DFT results

At the r2SCAN+rVV10 level, the reaction HfCl4 → HfCl3* + Cl* (dissociative adsorption) on Mo(110) with a 0.5 ML p(2×1) O overlayer in threefold hollow sites (surface cell area 1.12 nm²) (remark: other bonds change too) shows a transition-state interatomic distance of the Hf–Cl bond broken in the reaction of 2.40 angstrom and a lower-bound estimate of the transition structure's imaginary frequency of 30 cm⁻¹.
At the transition-state theory with Eckart tunneling on ωB97M-V//ωB97X-D3(BJ) level, the gas-phase reaction Al(CH3)3 + Si(OH)(CH3)(OSiH3)2 → Al(OSi(CH3)(OSiH3)2)(CH3)2 + CH4 (second reactant: a molecular model of a silanol beside a methyl; surface modeled: a low-k organosilicate) (remark: not checked against measurements; overstated, as the saddle lies below the reactants) shows a base-10 logarithm of the limiting high-pressure rate constant k∞ in cm³ molecule⁻¹ s⁻¹ at 100 °C of -12.7, a base-10 logarithm of the limiting high-pressure rate constant k∞ in cm³ molecule⁻¹ s⁻¹ at 200 °C of -13.4, a base-10 logarithm of the limiting high-pressure rate constant k∞ in cm³ molecule⁻¹ s⁻¹ at 300 °C of -13.9 and a base-10 logarithm of the limiting high-pressure rate constant k∞ in cm³ molecule⁻¹ s⁻¹ at 400 °C of -14.2.
At the PBEsol level, the 180° domain wall on (010) in polar orthorhombic (Pca21) HfO2 (with the tetragonal pattern reversed and the polar layers in register, which is locally Pbca) (remark: not checked against measurements) shows a polarization jump across the domain wall, O kept within its cation tetrahedron of 108.7 μC/cm².
At the ωB97M-V//ωB97X-D3(BJ) level, dissociative ionization of gas-phase InH(NH₃) by electron impact to give In(NH₃)⁺ + H + 2e⁻ (remark: not checked against measurements) shows a thermochemical onset at 0 K of 7.52 eV.